Simulation summary

Crystal; Space group; Case; Functional; Remark; Result
β-Si3N4(0001) with 6.0 NH2 and 6.0 NH per nm²; -; "etch step (*N)Si(OH)3 + H2O(g) → *NH + Si(OH)4(g) (H2O breaking the last Si-N back bond, with a neighbouring group of the surface as the proton's relay; once the site has reacted with 2 H2O), 1.50 nm² cell"; transition-state theory on HSE06-D3(BJ)//r²SCAN+rVV10 with a CCSD(T) cluster correction; "r2SCAN+rVV10 missed its lab check on barriers; a lower path may exist"; "decadic logarithm of the barrier-crossing frequency per vacant site in s⁻¹ from the gas at 1 Torr and 25 °C -18.2; decadic logarithm of the barrier-crossing frequency per vacant site in s⁻¹ from the gas at 1 Torr and 250 °C -8.3; decadic logarithm of the barrier-crossing frequency per vacant site in s⁻¹ from the gas at 1 Torr and 600 °C -2.8; log base 10 of the per-second reaction rate constant of the adsorbed species at 25 °C -15.5; log base 10 of the per-second reaction rate constant of the adsorbed species at 250 °C -2.2; log base 10 of the per-second reaction rate constant of the adsorbed species at 600 °C 5.0"
β-ZrF4 (-111) facet; -; reaction ZrBr4* → Zr vacancy + ZrBr4(g) at a top Zr atom (originally bonded to 6 F), 1.80 nm² cell; RPBE//r²SCAN+rVV10; "not checked against measurements; a state may be metastable"; ΔE_des of the etch product -1.85 eV
gas-phase oxidative addition Rh(MeCp) + CH4 → RhH(MeCp)(CH3); -; -; ωB97X-D3(BJ); -; "Δ_rS(298 K, 1 bar) -148.4 J/(mol K); ΔZPE of reaction 1.4 kJ/mol"
4H-SiC; -; vanadium-for-Si substitution adjacent to a Cl-for-C substitution, on the hexagonal site of C and the hexagonal site of Si, net spin 2 μB at charge 0 and 3 μB at charge -1, in a metastable form at charge 0; r²SCAN; "the spin is unsure; depends on the cell's size; such values missed their lab check"; emission FWHM at 0 K for hole capture in charge state -1 0.40 eV
bare β-Ga2O3 (010) surface; -; "C atom (in C6H18HfN3; bonded to 3 H and N; 2.0 Å above the adsorbate-free surface's top heavy atom; one of 5 alike) of the adsorbed product of the step Hf(NMe2)4 → Hf(NMe2)3* + NMe2*, coverage 0.73 per nm²"; r²SCAN on r²SCAN+rVV10 geometries; "the surface is metastable, as it has a lower form; the product may have lower forms"; "ground-state Bader charge of C 0.28 e; final-state partial charge on C from Bader analysis, including the charge of the core hole -0.81 e; adsorbate's uptake of Bader electrons in response to core ionisation (overstates the charge transfer) 0.17; initial-state ΔBE(C 1s) range across like atoms (max − min) 0.16 eV"
polar orthorhombic HfO2 (space group 29) with cation-site Nd at 6.25% and compensating O vacancies on 1.56% of the O sublattice; -; (001) film at -2% biaxial strain, one quasi-random Hf30Nd2O63 cell, uniform polarization reversal with the polar and spacer layers swapping roles; r²SCAN+rVV10; "this method missed its lab check; real films switch at far lower fields"; "intrinsic coercive field from the maximum slope of the switching path, forward 15.6 MV/cm; intrinsic coercive field from the maximum slope of the switching path, backward 7.8 MV/cm"
(111) surface of silicon with one H atop every top-layer Si atom; -; "etch step (*Si)2Si(OH)2 + OH(g) → (*Si)Si(OH)3 + *Si• (OH• breaking the Si-Si back bond; once the site has reacted with 1 H2O), 1.15 nm² cell"; HSE06-D3(BJ)//r²SCAN+rVV10 with a CCSD(T) cluster correction; "not checked against measurements; the path was followed in a higher electronic state"; reaction energy from the separated reactants to the product -2.83 eV
hexagonal Ti2AlC; P6_3/mmc, No. 194; decohesion between adjacent (11-20) planes, MAX-phase structure, cut between atomic planes 1.53 Å apart, with Ti, Al and C outermost on both sides; r²SCAN; r2SCAN probably overstates the clean faces' magnetism; "decohesion energy without relaxation at a separation of 0.15 Å beyond the equilibrium interplanar spacing 0.143 J/m2; decohesion energy without relaxation at a separation of 0.3 Å beyond the equilibrium interplanar spacing 0.499 J/m2; decohesion energy without relaxation at a separation of 0.45 Å beyond the equilibrium interplanar spacing 0.974 J/m2; decohesion energy without relaxation at a separation of 0.6 Å beyond the equilibrium interplanar spacing 1.501 J/m2; decohesion energy without relaxation at a separation of 0.8 Å beyond the equilibrium interplanar spacing 2.215 J/m2; decohesion energy without relaxation at a separation of 1.05 Å beyond the equilibrium interplanar spacing 3.014 J/m2"
amorphous ternary oxide containing indium and zinc in a mole ratio of 1 to 3; -; O atom (neighbours Zn at 1.98 Å (which has 4 O), Zn at 2.02 Å (4 O), In at 2.17 Å (5 O), In at 2.37 Å (6 O)), defect-free, quenched sample 6, 1 eV broadening, energy scale calibrated to ZnO's measured peak; r²SCAN with a full core hole; "such values missed their lab check; a learned potential made the glass"; "X-ray absorption onset E_onset at the O K edge (0.25 Mb criterion) 531.51 eV; intensity-weighted mean energy of the O K-edge absorption (528–548 eV) 538.07 eV; photon energy of the 1st of 3 absorption maxima at the oxygen K edge 533.6 eV; O K-edge XAS peak position (peak 2 of 3) 537.0 eV; O K-edge photoabsorption peak location (no. 3 of 3) 541.4 eV"
boron-doped TiO2 in the rutile phase (3 B replacing Ti, 1 B interstitial, 12-f.u. cell); -; lowest arrangement found, stress-free, space group P1, the ideal rutile cell's axes a ≤ b; r²SCAN+rVV10; "not checked against measurements; the rutile cell is partly reconstructed; the rutile cell can't hold a distortion that may lower it; the cell is polar, so this may be a frozen ferroelectric's response; undoped rutile TiO2 comes out much too soft; includes local shifts around the defects"; ionic polarization calculated from formal charges 39.8 μC/cm²
α-quartz GeO2; -; Hf_Ge–Hf_Ge complex, charge +1, spin 1/2, about C1 symmetry, nucleus: Hf with 5 O at 1.92 to 2.28 Å, part of the defect, 2.13 Å from the atom with the most spin; PBEsol on HSE06 geometries; a lower, rearranged state exists; site spin magnetisation (Voronoi-cell integration) -0.018 electrons
cubic ZrN; Fm-3m, No. 225; vacancy-mediated Ir diffusion, on N's site, paired with a vacancy of N, rich limits set by the pure elements or spontaneous vacancies, ignoring other compounds; optB86b-vdW on r²SCAN geometries; "the same calculation in r2SCAN missed its lab check; diffusion in real samples may be far faster"; "activation energy for diffusion including vacancy formation in the zirconium-rich limit 3.41 eV; activation energy for diffusion including vacancy formation in the nitrogen-rich limit 6.23 eV"
amorphous indium gallium zinc oxide with an atomic ratio of In:Ga:Zn = 2:3:1; -; Ga atom (bonded to 4 O at 1.80 to 1.90 Å), defect-free, quenched sample 5; r²SCAN with semicore states; "such values missed their lab check; a learned potential made the glass"; C_Q (e²qQ/h) of ⁷¹Ga -16.8 MHz
α-quartz SiO2; P3221; Ga on Si's site next to Zr on Si's site, net spin 2 μB at charge +1 and 1 μB at charge 0, in a metastable form at charge 0; DD-r²SCAN; "it has rearranged away from the named sites; the same atoms are lower as another defect"; "(+1/0) donor level above the valence band 2.26 eV; donor ionization energy (+1/0) 8.32 eV"
amorphous ternary oxide containing indium and zinc in a mole ratio of 2 to 1; -; "Zn atom (bonded to 4 O; to 5 O without the defect; 2.45 Å from the defect) at interstitial H (charge -1; as H on metal; nearest metals Zn at 1.7 Å, In at 2.0 Å, Zn at 2.5 Å, In at 3.1 Å and In at 3.3 Å)"; r²SCAN; "not checked against measurements; a learned potential made the glass; usually not the lowest form at this charge; includes a lasting rearrangement of the glass; without the cell's charged background, about 0.2 eV higher per unit of positive charge; with the core hole its sign may differ"; "initial-state Zn 1s binding energy relative to the average for zinc in the defect-free film -0.09 eV; initial-state Zn 1s core-level shift (CLS) from the same atom's binding energy in the pristine structure 0.17 eV"
HfSiO4; I41/amd; B on Si's site next to Y on Hf's site, charge 0, atom: Y with 8 O at 2.18 to 2.64 Å, part of the defect; PBEsol ΔSCF on r²SCAN geometries; such values missed their lab check, which had only other elements; ΔE_B(Y 3d) relative to Y_Hf (q = -1) 0.76 eV